Calculated properties

- BaIrPtS6 [P312]: PBEsol volume 24.7 Å³/atom
- cubic BaTiO3 [Pm-3m], [001]–[110] shear strain: +4.5%: PET-MAD-S 1.6 (machine-learned potential) energy relative to the unstrained cell 10.23 meV/atom, shear stress 5.691 GPa
- Rh3NiAl4 [P4/mmm]: PBEsol bulk modulus 202 GPa
- MnFe6Ge6 [Immm]: r2SCAN density of states within about 0.4 eV of the Fermi level 0.439 states/eV per atom, spin polarisation near the Fermi level -25.75 %, largest spin moment on one atom 3.942 μB